formula & space group & system & functional & remark & result \\
\hline
reaction Al(C$_{2}$H$_{5}$)$_{3}$Cl* + ZrCl$_{3}$* → Al(C$_{2}$H$_{5}$)$_{2}$Cl* + Zr(C$_{2}$H$_{5}$)Cl$_{3}$* on Al-terminated D023-ZrAl$_{3}$(110) & - & - & RPBE//rev-vdW-DF2 & this method puts whole depositions too far uphill & reaction energy (each species adsorbed separately) -0.53 eV \\
HfF4(100) & - & ligand transfer F* + BCl3 → Cl* + BFCl2, which hands Cl to a top Hf atom (originally bonded to 6 F; already with 2 Cl in place of as many F), 1.52 nm² cell & ωB97M-V//r²SCAN+rVV10 & not checked against measurements & adsorption energy before reaction (negative if bound) -0.33 eV \\
ZrSi$_{2}$ (zirconium disilicide) & Cmcm & substitutional manganese on the zirconium site, element-rich limits at μ$_{i}$ = μ$_{i}$(pure element) or where a vacancy formation energy reaches zero, other compounds neglected & optB86b-vdW on r²SCAN geometries & not checked against measurements & solution energy (Zr-rich, Mn from bulk Mn) 2.90 eV; solution energy (Si-rich, Mn from bulk Mn) 0.89 eV \\
Ru(chd)(CO)3 adsorbed on Al-terminated RuAl(100) precovered with 22.3 Ru per nm² & - & 1.61 nm² cell, chd: 1,3-cyclohexadiene & rev-vdW-DF2 & the surface itself rearranges; the layer rearranges into a higher form than its reference, and a lower one may exist; an adsorbate's ring lies on the surface, and has nearly left its metal; it may split as it lands; the search may have missed a lower arrangement of the layer & shortest bond from adsorbate Ru to surface Ru 2.65 Å; shortest bond from adsorbate C to surface Ru 1.97 Å; shortest bond from adsorbate H to surface Ru 1.80 Å; shortest bond from adsorbate O to surface Ru 2.26 Å; longest C-C bond length within the adsorbate 1.52 Å; longest Ru-C bond length within the adsorbate 2.26 Å \\
(101) surface of α-cristobalite SiO$_{2}$ with a single-silanol density of 4.9 nm⁻² & - & etch step (*O)SiF(CH3)2 + HF(g) + NH3(g) → *OH + NH3(g) + SiF2(CH3)2(g) (HF breaking the last Si-O back bond, with NH3 as the proton's relay), simulation cell of 1.63 nm² & HSE06-D3(BJ)//r²SCAN+rVV10 & - & calculated gap of the thin slab with its surface states (before the step) 7.29 eV; highest occupied level of the slab (before the step, relative to vacuum) -8.41 eV; lowest unoccupied level of the slab (before the step, relative to vacuum) -1.11 eV; calculated gap of the thin slab with its surface states (after the step, with any gaseous product gone) 7.77 eV; highest occupied level of the slab (after the step, with any gaseous product gone, relative to vacuum) -9.22 eV; lowest unoccupied level of the slab (after the step, with any gaseous product gone, relative to vacuum) -1.46 eV \\
the transition state of the gas-phase protolysis SiH(N(CH3)2)3 + CH3OH → Si(N(CH3)2)3(OCH3) + H2 & - & singlet path & ωB97X-D3(BJ) & - & Si-H distance (breaking bond) 1.79 Å; Si-H Mayer bond order (breaking bond) 0.54; H-O distance (breaking bond) 1.09 Å; H-O Mayer bond order (breaking bond) 0.58; Si-O distance (forming bond) 1.91 Å; Si-O Mayer bond order (forming bond) 0.58 \\
Si(100)-(2×1) with H-saturated dimers (1 H on each dimer Si) & - & one impact of a neutral 25 eV Ar atom, along the normal, straight-in line passing 0.35 Å from H (z = +1.4 Å) and 0.28 Å from Si (z = 0), z from the top, slab at 0 K & r2SCAN meta-GGA & not checked against measurements; not converged with the k-mesh; one trajectory, not a mean & lasting energy change (of the relaxed slab and whatever left it, at rest, over the untouched slab and the free projectile) 7.97 eV \\
hydroxyl-covered hexagonal La$_{2}$O$_{3}$(0001) bearing 10.0 OH groups per square nanometer & - & O atom (bonded to Mo) of intact adsorbed MoO2Cl2, adsorbed at a surface density of 0.83 × 10¹⁴ per cm² & HSE06 ΔSCF on r²SCAN+rVV10 geometries & not checked against measurements; one of several forms of this termination; the surface is metastable, as it has a lower form; partly dissociated, with a bond stretched by over 18%; a bond of the surface opens; a little less sure, as it converged slowly & core-level O 1s binding-energy shift (relative to O bonded to Mo in gaseous MoO2Cl2) -4.08 eV \\
amorphous Ga-Zn oxide (Ga:Zn = 2:1) & - & O atom (bonded to 2 Ga and 1 Zn; 3.58 Å from the defect) at interstitial H (charge +1; as a hydroxyl; nearest metals Ga at 2.4 Å, Ga at 2.6 Å, Zn at 2.6 Å, Ga at 2.6 Å and Zn at 3.2 Å) & r2SCAN meta-GGA & not checked against measurements; a learned potential made the glass; without the cell's charged background, about 0.2 eV higher per unit of positive charge; with the core hole its sign may differ & initial-state O 1s binding-energy shift (relative to its element's mean in the defect-free film) 0.14 eV; initial-state O 1s binding-energy shift (relative to the same atom without the defect) 0.18 eV \\
Rh (elemental rhodium) & Fm$\bar{3}$m & randomly distributed substitutional Cu on Rh sites, defect-to-lattice-site ratio 12.0:100 & DFT (PBEsol) & - & root-mean-square displacement of the atoms from their lattice sites 0.02 Å; largest principal strain against the perfect crystal at equal volume (in any cell, uncertain by up to 2 points) 0.1 % \\
zinc-blende gallium monophosphide & - & complex of substitutional magnesium on the gallium site and substitutional magnesium on the gallium site, charge -1, spin 1/2, about C2v symmetry, nucleus: P with 3 Ga at 2.33 to 2.35 Å and 1 Mg at 2.48 Å, 3.89 Å from the atom with the most spin, mean of 2 alike & DD-PBE0 on HSE06 geometries & probably depends on the cell's size & net spin on the atom (in its Voronoi cell) 0.083 electrons \\
one bromine atom introduced into the amorphous W$_{2}$N structure & - & not ZPE-corrected, mean across cells & r2SCAN meta-GGA & not checked against measurements; the glass itself settled at a saddle, which makes this unsure; an unconverged hop may be higher; leaves out a cell with no converged saddle; for H in metallic glasses such barriers are mostly above the measured ones; a learned potential made the glass & activation energy of permeation (per atom, from Br2 gas) 5.62 eV \\